We ran r2SCAN+rVV10 on the band of the twist of CH2 bonded to C and N (mixed with the rock of CH3 bonded to C; one mode per cell) at the reacting site after the step O-SiMe3* + SiH2(NEt2)2 → O-SiH2(NEt2)* + SiMe3(NEt2) (earlier: SiMe3(NMe2) binds at O-H and loses NMe2 as HNMe2) on α-cristobalite SiO₂(101) surface with 4.9 single silanol groups per nm² (1.6 nm² supercell) (remark: not checked against measurements; the product may have lower forms) and found that its infrared intensity (per cell, field normal to the surface) is 1.0 km/mol.
When the band of the antisymmetric Ga-N stretch of N bonded to three Ga and Hf (mixed with the motion of the slab's own bonds; Ga-N stretch of N bonded to three Ga and Hf; the 2nd highest in wavenumber of 3 such; 2 modes per cell) at the reacting site after the step HfCl4 → HfCl3* + Cl* on bare GaN(10-10) (1.0 nm² cell) is calculated with rev-vdW-DF2 (remark: not checked against measurements; the product may have lower forms), the infrared intensity (per cell, field normal to the surface) is 4.1 km/mol.
When the band of the symmetric N-H stretch of hydrogen-bonded NH2 bonded to Si (one mode per cell) at the reacting site after the step N-H* + Si(nPr)(OMe)3 → N-Si(nPr)(OMe)2* + MeOH on (0001) face of beta-Si₃N₄ carrying 6.0 NH₂ sites and 6.0 NH sites per nm² (1.5 nm² supercell) is calculated with DFT (PBEsol) (remark: not checked against measurements; the product may have lower forms), the infrared intensity (per cell, field normal to the surface) is 15 km/mol.
When the band of the O-H stretch of hydrogen-bonded OH bonded to Hf and In (one mode per cell) at the reacting site before the step O-HfCl3* + H2O → O-HfCl2(OH)* + HCl (earlier: HfCl4 binds at O-H and loses Cl as HCl) on amorphous InGaZnO4 with 6.9 OH per nm² (1.2 nm² cell) is calculated with r2SCAN+rVV10 (remark: not checked against measurements; one small patch, and a learned potential made the glass; other bonds also changed, which the equation doesn't show), the infrared intensity (per cell, field normal to the surface) is 410 km/mol.